Calculations on ScCo2Si2 (I4/mmm) ((101) top surface, current in that plane and perpendicular to [010], single crystal with fully diffuse surfaces) with r²SCAN + a Boltzmann size-effect model (remark: not checked against measurements; its bulk resistivity comes from a calculation that missed its lab check) yield an electrical resistivity as a 5 nm thin film at 295 K of 19.5 micro-ohm cm, an electrical resistivity as a 10 nm thin film at 295 K of 15.0 micro-ohm cm and an electrical resistivity as a 20 nm thin film at 295 K of 12.6 micro-ohm cm.
With RPBE + a Boltzmann size-effect model, we obtain for cubic Li₂AuGa (#216) (monocrystalline, zero surface specularity, mean over crystallographic orientations) (remark: not checked against measurements; its bulk resistivity comes from a calculation that missed its lab check) an electrical resistivity as a 5 nm thin film at 295 K of 19.6 micro-ohm cm, an electrical resistivity as a 10 nm thin film at 295 K of 15.2 micro-ohm cm, an electrical resistivity as a 20 nm thin film at 295 K of 12.9 micro-ohm cm and an electrical resistivity as a 50 nm thin film at 295 K of 11.5 micro-ohm cm.
With RPBE + a Boltzmann size-effect model, we obtain for AlB2-type niobium diboride (monocrystalline, zero surface specularity, mean over crystallographic orientations) (remark: not checked against measurements; its bulk resistivity comes from a calculation that missed its lab check) an electrical resistivity as a 5 nm thin film at 295 K of 15.8 micro-ohm cm, an electrical resistivity as a 10 nm thin film at 295 K of 12.8 micro-ohm cm, an electrical resistivity as a 20 nm thin film at 295 K of 11.3 micro-ohm cm and an electrical resistivity as a 50 nm thin film at 295 K of 10.4 micro-ohm cm.
Calculations on hexagonal Al₅W (#182) (monocrystalline, zero surface specularity, mean over crystallographic orientations) with r²SCAN + spin-orbit coupling + a Boltzmann size-effect model (remark: not checked against measurements; its bulk resistivity comes from a calculation that missed its lab check) yield an electrical resistivity as a 5 nm thin film at 295 K of 33.3 micro-ohm cm, an electrical resistivity as a 10 nm thin film at 295 K of 23.0 micro-ohm cm, an electrical resistivity as a 20 nm thin film at 295 K of 17.2 micro-ohm cm and an electrical resistivity as a 50 nm thin film at 295 K of 13.5 micro-ohm cm.